According to r2SCAN meta-GGA, NbP (space group No. 109) (NbAs-type, uniaxial tension along [001], other stress components relaxed) has a length of the most stretched Nb–P bond at 27.5% tensile strain of 2.842 Å, a length of the most stretched Nb–P bond at 30% tensile strain of 2.886 Å, a length of the most stretched Nb–P bond at 32.5% tensile strain of 2.929 Å, a length of the most stretched Nb–P bond at 35% tensile strain of 2.976 Å and a length of the most stretched Nb–P bond at 37.5% tensile strain of 3.024 Å.
At the rev-vdW-DF2 level, an ordered monolayer of the phosphonic acid C6H7O3P (R-PO(OH)2 → RPO3H* + ½ H2, R = phenyl) on bare Nb(110) (3.72 molecules per nm², 2 per cell) (remark: not checked against measurements) shows a work function of the surface without the monolayer of 4.68 eV.
At the r2SCAN ΔSCF on r2SCAN+rVV10 geometries level, a B atom (bonded to 3 H, and to O of the surface) of intact adsorbed BH3 on bare α-Al2O3(0001) (coverage 0.73 per nm²) (remark: not checked against measurements) shows a boron 1s core-electron binding energy shift (ΔCEBE) from B bonded to 3 H in gaseous BH$_{3}$ of -3.09 eV, an initial-state B 1s chemical shift referenced to B bonded to 3 H atoms in the free BH$_{3}$ molecule of -0.71 eV and a B 1s core-level shift minus its initial-state part, relative to B bonded to 3 H in gas-phase BH$_{3}$ of -2.38 eV.
According to r2SCAN+rVV10, GaMe3 adsorbed on AlN(10-10), with one NH2 on each top Al and one H on each top N (molecularly adsorbed at 1.08 per nm²) has a total Bader charge summed over the adsorbate atoms, net of nuclear charge of -0.11 e and an adsorption-induced change in vacuum level, ΔE$_{vac}$ of 0.97 eV.
According to r2SCAN ΔSCF, an In atom (with a share of the trapped electrons; neighbours O at 2.14, 2.17, 2.24 and 2.24 Å; nearest metal In at 3.09 Å; 1.69 Å from the defect) at an O vacancy (charge 0; the missing O was bonded to 4 In; nearest metals In at 1.7 Å, In at 2.0 Å, In at 2.3 Å, In at 2.7 Å and In at 3.4 Å) in In$_{2}$O$_{3}$ in the amorphous phase (remark: not checked against measurements; a learned potential made the glass) has an In 3d BE shift vs. mean In BE of the defect-free film of -0.18 eV.
According to DFT-LDA, AgLaP2S6 monolayer, CuInP2S6 structure type (P↓, relaxed from a polar initial configuration) (remark: the same calculation in r2SCAN+rVV10 missed its lab check) has a height of the mobile cation above the layer's middle of 0.920 Å.
At the HSE06 hybrid DFT level, In on Ga's site next to a vacancy of Ga in wurtzite GaN (space group P63mc) (charge -1, spin 1, about Cs symmetry, nucleus: Ga with 4 N at 1.92 to 1.95 Å, 1.93 Å from the atom with the most spin, mean of 2 alike) (remark: the sign means little, as η is near 1) shows a nuclear quadrupole coupling constant (NQCC) of gallium-69 of -9.59 MHz and an asymmetry of the EFG tensor of 0.98.
According to rev-vdW-DF2, a single Al-for-Ta substitution 3.3 Å deep in the N-terminated ε-TaN(10$\bar{1}$1) slab has a height h of Al above the top atoms of the bare surface of -3.19 Å, an off-centre displacement of the aluminum atom of 0.18 Å, a d$_{min}$(Al–N) of 1.93 Å, a d$_{min}$(Al–Ta) of 2.77 Å, a net charge on aluminum (Bader partitioning) of 2.16 e and a maximum displacement of the host atoms of 0.15 Å.
At the ωB97M-V//r2SCAN+rVV10 level, the reaction Mg(C5H5)2(g) + NH2* → NH(MgC5H5)* + C5H6(g) (exchange with a surface group; the two bonds swap partners) at a surface Ga atom on Al$_{0.25}$Ga$_{0.75}$N(0001) with H background coverage around the reaction site (θ_H = 0.75 ML, neighbouring Ga site occupied by H, cell area 1.04 nm²) (remark: not checked against measurements; a higher saddle may lie on the way; one random arrangement of the alloy; the saddle covers only a later part of the step; the saddle covers only part of the step; the surface rearranged as it relaxed) shows an E$_{a}$,rev (from adsorbed products) of 0.75 eV.
At the binary-encounter-Bethe (BEB) theory on Hartree-Fock orbitals with an ωB97M-V threshold level, gaseous LaCl2(OEt) (name: dichloro(ethoxo)lanthanum) (remark: not checked against measurements) shows a total electron ionization (EI) cross-section maximum of 18.0 Å² and a peak position of the electron-impact ionization cross section of 74 eV.
According to G0W0@ωB97X-D3(BJ)//ωB97X-D3(BJ), gaseous WO(OH) (name: hydroxooxotungsten) (remark: not checked against measurements) has a binding energy of occupied level 1, counted from the highest, with levels of like energy grouped of 8.8 eV, a binding energy of occupied level 2, counted from the highest, with levels of like energy grouped of 8.9 eV, a binding energy of occupied level 3, counted from the highest, with levels of like energy grouped of 9.2 eV, a binding energy of occupied level 4, counted from the highest, with levels of like energy grouped of 12.1 eV, a binding energy of occupied level 5, counted from the highest, with levels of like energy grouped of 12.2 eV and a binding energy of occupied level 6, counted from the highest, with levels of like energy grouped of 12.5 eV.
According to optB88-vdW on rev-vdW-DF2 geometries, an ordered monolayer of the phosphonic acid C11H26NO3P (R-PO(OH)2 → RPO3H* + ½ H2, R = 11-aminoundecyl) on bare NiAl(110) (remark: this kind of calculation missed its lab check) has an optimal packing density in terms of energy per molecule, comparing 3.46 and 4.33 of 4.33 molecules/nm².